{"compound": "TaW2MoSe8", "space_group": "Pmm2", "system": "neutral point defect W_Se (site 1 of 4), 24-atom supercell", "method": "r2SCAN+rVV10", "density of states within about 0.4 eV of the Fermi level [states/eV per atom]": 0.066}